Calculated properties

gaseous GeHFCl2⁺, doublet, cation of: dichlorofluorogermane
functional: ωB97X-D3(BJ)
F-Ge-H angle: 118 degrees